{"formula": "wurtzite GaN", "sg": "P63mc", "case": "interstitial W, charge +1, spin 1/2, about Cs symmetry", "xc": "DD-PBE0 on HSE06 geometries", "total spin population on the Ga atoms [electrons]": 0.15, "total spin population on the N atoms [electrons]": 0.23, "total spin population on the W atoms [electrons]": 0.61}